First-principles data

Ge2 La3 Sn4 in C2/m, no. 12; r2SCAN meta-GGA; average nearest-neighbor distance at the 3-coordinate Sn site: 2.905 angstrom
Fe4Sn5Si3 in C2; DFT (PBEsol); average nearest-neighbor distance at the 3-coordinate Sn site: 2.480 angstrom